Calculated properties

r²SCAN on HSE06 geometries gives Zn-site Cu paired with the H interstitial (Cu_Zn–H_i) in zinc oxide (net charge +1, electron spin 1/2, roughly Cs local symmetry) a net spin on all the Cu atoms of 0.60 electrons, a net spin on all the H atoms of -0.01 electrons, a net spin on all the O atoms of 0.38 electrons and a net spin on all the Zn atoms of 0.03 electrons.

r²SCAN on HSE06 geometries predicts that a substitutional Zn impurity paired with the Cu interstitial (Zn_Si–Cu_i) in silicon (q = +1, S = 1, approx. C3v) (remark: the ground state is unsure; probably depends on the cell's size) has a net spin on all the Cu atoms of 0.09 electrons, a net spin on all the Si atoms of 1.76 electrons and a net spin on all the Zn atoms of 0.15 electrons.

HSE06 predicts that Hf-site Cu (Cu_Hf) in monoclinic hafnium oxide (space group P21/c, monoclinic) (+1 charge state, S = 1, near-C1 symmetry) (remark: a lower, rearranged state exists; the ground state is unsure) has a net spin on all the Cu atoms of 0.00 electrons, a net spin on all the Hf atoms of -0.05 electrons and a net spin on all the O atoms of 2.05 electrons.

r²SCAN on HSE06 geometries predicts that Zr-site Cu (Cu_Zr) in m-zirconia (charge state 0, total spin 1/2, approximate point group C1) has a net spin on all the Cu atoms of 0.00 electrons, a net spin on all the O atoms of 1.03 electrons and a net spin on all the Zr atoms of -0.04 electrons.